Simulation summary

| Compound | System | Method | Hirshfeld atomic charge of Y [e] | Hirshfeld atomic charge of each Cl [e] | Hirshfeld partial charge on PMe3 [e] |
|---|---|---|---|---|---|
| gaseous YCl3(PMe3) | name: trichloro(trimethylphosphine)yttrium | ωB97X-D3(BJ) | 0.60 | -0.32 | 0.37 |